Simulation summary

r²SCAN on HSE06 geometries run on 4H-carborundum, complex of vanadium substituting for Si and S substituting for C, 4H polytype, charge +1, spin 1, on the quasi-cubic site of C and the quasi-cubic site of Si, about C3v symmetry, nucleus: Si with 4 C at 1.84 to 1.90 Å, 3.16 Å from the atom with the most spin, mean of 6 alike finished: net unpaired spin inside the atomic Voronoi polyhedron = 0.007 electrons